Computed values

## wurtzite GaN (P63mc), interstitial Zn, charge +2, no free-carrier scattering, 1e20 defects/cm³, averaged over directions
HSE06 (partly with r2SCAN force constants) + T-matrix and Boltzmann transport results
remark: the same calculation in r2SCAN missed its lab check on dopants that give free carriers; the defect's scattering is probably a little low
LTC at room temperature with the defect modelled as massless and altering only the interatomic force constants: 112 W/m·K

## 4H-silicon carbide, point defect In_C, 4H polytype, hexagonal (h) C site, charge -1, no free-carrier scattering, 1e20 defects/cm³, averaged over directions
PBEsol (partly with r2SCAN force constants) + T-matrix and Boltzmann transport results
remark: the same calculation in r2SCAN missed its lab check on dopants that give free carriers; from a small supercell, whose images affect the defect strongly
κ_lat at room temperature with the defects modeled as pure mass disorder: 151 W/m·K